Within PET-OMat-S (machine-learned potential), the (110) surface of SrSbS2I in P21/m (12.6 Å film) (remark: doubtful: the cells may differ in a second way, such as a distortion that only some of them made, so their differences needn't come from the stated change) is found to have a surface energy σ of 0.10 J/m².

The (100) surface of LaCuAlSi₂ in I4̄m2, #119 (film thickness 8.1 Å) was studied in r2SCAN+SOC, where its theoretical VBM–CBM gap equals 0.00 eV.

The (001) surface of PbAl₂TiO₆ in C2/c, #15 (film thickness 5.5 Å) was studied in hybrid DFT (HSE06), where its mean nearest-neighbour distance equals 1.837 Å, its slab thickness between the outermost nuclei equals 4.114 Å and its minimum interatomic distance equals 1.727 Å.

Within MACE-MPA-0 (machine-learned potential), Ta5Nb2Co6 in R-3m is found to have a Voigt–Reuss–Hill shear modulus of 84.02 GPa, an isotropic Young's modulus in the Voigt–Reuss–Hill (VRH) scheme of 225.3 GPa, an elastic stiffness constant C11 of 360.8 GPa, an elastic stiffness constant C12 of 162.3 GPa, an elastic stiffness constant C13 of 174.6 GPa and an elastic stiffness constant C33 of 383.1 GPa.

Within r2SCAN+SOC, the (101) surface of LaPdBi₂ in P4/nmm, #129 (film thickness 8.4 Å) is found to have a work function φ of 4.12 eV.

Within hybrid DFT (HSE06), the (100) surface of In₄GaP₂As₃ in C2, #5 (film thickness 18.7 Å) is found to have an E_vac − E_CBM of 3.43 eV.

Neutral Al on the Ge site in GeAl₂O₄ in Ama2, #40 (cell size N_atoms = 42) was studied in DFT (r2SCAN), where its total spin magnetic moment of the cell equals 1 Bohr magnetons and its largest local spin magnetic moment μ_spin equals 0.120 Bohr magnetons.

The (010) surface of InAlBP₃ in Imm2, #44 (film thickness 9.2 Å) was studied in HSEsol, where its E_vac − E_CBM equals 4.93 eV.